Computed values

P$_{2}$FeGaO$_{6}$ in R3m by revPBE -> net spin moment 0.50 μB per atom
LiPt$_{2}$CrO$_{4}$ in P4/nmm by PBE+U -> net spin moment 0.38 μB per atom